WSi₂ (space group I4/mmm), Coᵢ migration by r2SCAN (remark: not checked against measurements; may not be converged with the cell's size) => formation energy of the highest transition state for Co migration, referenced to bulk Co 6.29 eV
the reaction Ti(CH3CH(CH3)O)(NH2)* → Ti(CH3CH(CH3)O)(NH)* + H* on N/Ti-terminated TiN(100) by optB88-vdW//rev-vdW-DF2 (remark: this method puts whole depositions too far uphill) => energy change of the surface reaction, each species adsorbed on its own 0.64 eV
F on O's site in amorphous In-Ga-Zn oxide (In:Ga:Zn = 2:2:1), at an O site originally bonded to Ga at 1.87 Å, Ga at 1.90 Å, In at 2.33 Å by HISS (remark: a learned potential made the glass; not checked against measurements; one site in one model) => (+1/-1) thermodynamic transition level below the conduction band edge -0.85 eV
reaction Cu(hfac)(cod)* → Cu(cod)* + hfac* on Cu(111), cod: 1,5-cyclooctadiene, hfac: hexafluoroacetylacetonate by optB88-vdW//rev-vdW-DF2 (remark: this method puts whole depositions too far uphill) => energy change of the surface reaction, each species adsorbed on its own 0.00 eV